According to PBEsol+U, VRuNb2O8 in #71 (remark: doubtful: it includes the strain energy of another functional's geometry) has a mixing energy relative to RuNbO4 and VNbO4 in the Cmmm structure of -12.50 meV per atom.